DFT results

Q: What does r2SCAN+rVV10 give for one H2 molecule in amorphous HfSiO4 (at one cell's lowest site, centred 2.73 Å from the nearest atom of the undisturbed glass, closest contact H to O 2.54 Å, at rest) (remark: a learned potential made the glass)?
A: The molecular Bader charge is 0.00 e, the molecular bond distance d_mol is 0.752 Å, the maximum displacement d_max of any glass atom is 0.09 Å and the glass deformation energy E_def is 0.02 eV.

Task: estimate the B2GP-PLYP-D3(BJ)//ωB97X-D3(BJ) result for the F⁻ + HCOF⁺ ion-pair channel of gas-phase CHF2O under electron impact (parent molecule: difluoromethoxy radical) (remark: not checked against measurements).
Answer: thermodynamic energy threshold E_thr at 0 K 9.95 eV

Q: What does optB88-vdW//rev-vdW-DF2 give for the elementary step SiH_ad → H_ad + Si_ad on the Rh(111) surface in the presence of 7.0 coadsorbed SiCl per nm² (1.01 nm² surface supercell) (remark: the same calculation in rev-vdW-DF2 missed its lab check on clean surfaces' barriers; the barrier may be too high, as the path starts above the reactants' lowest state; the layer rearranges into a higher form than its reference, and a lower one may exist)?
A: The activation barrier relative to the adsorbed reactant is 0.98 eV and the reverse Ea relative to isolated adsorbed products is 0.85 eV.

Q: What does PBEsol ΔSCF on r2SCAN+rVV10 geometries give for a Ti atom (bonded to 4 Cl, and to 2 O of the surface) of intact adsorbed TiCl4 on bare amorphous InGaZnO4 (coverage 0.86 per nm²) (remark: not checked against measurements; one small patch, and a learned potential made the glass; less sure, as electrons probably drifted into a level that the hole pulls down; less sure for a transition metal in a compound)?
A: The Ti 2p3/2 binding energy shift relative to Ti bonded to 4 Cl in gas-phase TiCl4 is -1.00 eV.

Q: What does r2SCAN+rVV10 give for SiMeCl3 adsorbed on Ru(0001), with a quarter layer of O in hcp hollows (2×2) (coverage 0.99 per nm², reacted: split into SiCH3Cl (on O and Ru) and 2 × Cl (on Ru), 2 Si-Cl bonds opened) (remark: not checked against measurements; other products may be lower)?
A: The adsorption energy with surface reaction, referenced to the gas-phase molecule (exothermic negative) is -2.80 eV.

Q: What does rev-vdW-DF2 give for an ordered monolayer of the alkyne C10H18 (R-C≡CH → RCC* + ½ H2, R = octyl) on (111) face of bare gold (5.49 molecules/nm², 2 per cell) (remark: this kind of calculation missed its lab check; such changes were mostly too negative; without the herringbone reconstruction)?
A: The ΔΦ is -2.27 eV.

Q: What does scalar-relativistic r2SCAN give for an isolated neutral C–Sb atom pair (lowest-energy electronic solution found, vs. two non-interacting atoms) (remark: not checked against measurements)?
A: The interaction potential at an internuclear distance of 0.2 Å is 5874.8 eV, the interaction potential at an internuclear distance of 0.25 Å is 3662.7 eV, the interaction potential at an internuclear distance of 0.3 Å is 2404.9 eV, the interaction potential at an internuclear distance of 0.35 Å is 1661.9 eV, the interaction potential at an internuclear distance of 0.4 Å is 1199.2 eV and the interaction potential at an internuclear distance of 0.45 Å is 886.8 eV.

Task: estimate the ωB97M-V//r2SCAN+rVV10 result for the etch step (*O)3Si(OH) + H2O(g) + H2O(g) → (*O)2Si(OH)2 + *OH + H2O(g) (H2O breaking the Si-O back bond, with a second H2O as the proton's relay) on hydroxylated α-cristobalite SiO2(101) with 4.9 single silanols per nm² (surface unit cell of 1.63 nm²) (remark: not checked against measurements).
Answer: combined adsorption energy of the two reactant molecules before reaction (negative = exothermic) -1.38 eV, reaction energy at infinite separation of both reactants and products 0.38 eV, ΔE (separated reactants → separated products, best site) -0.12 eV and reaction energy before product desorption, relative to the separated reactants 0.00 eV